{"compound": "CaSnO3", "space_group": "P2_1/c, No. 14", "method": "DFT (r2SCAN)", "mean Bader basin volume V_Bader of Ca [Å3]": 12.3, "mean Bader basin volume V_Bader of Sn [Å3]": 10.1, "mean Bader basin volume V_Bader of O [Å3]": 14.0}
{"compound": "Sr2Rh3IrSb4", "space_group": "P-4m2, No. 115", "method": "DFT (r2SCAN)", "relative change in magnetic moment per unit volumetric strain, (dM/M)/(dV/V)": 4.69, "K [GPa]": 103}
{"compound": "CuSc2Se4", "space_group": "Fd-3m", "method": "DFT (r2SCAN)", "remark": "metallic, and in good metals electrons carry most of the heat", "Pugh's ratio B/G": 3.04, "longitudinal sound velocity vL [km s⁻¹]": 4.52, "sound velocity vT (shear mode) [km s⁻¹]": 2.16, "vm [km s⁻¹]": 2.43, "θD [K]": 255, "lower limit of lattice thermal conductivity [W/m·K]": 0.61}
{"compound": "Ba2CuAu6Ga", "space_group": "R-3m, No. 166", "method": "DFT (r2SCAN)", "mean Bader basin volume V_Bader of Ba [Å3]": 27.5, "mean Bader basin volume V_Bader of Cu [Å3]": 13.3, "mean Bader basin volume V_Bader of Au [Å3]": 26.6, "mean Bader basin volume V_Bader of Ga [Å3]": 12.8}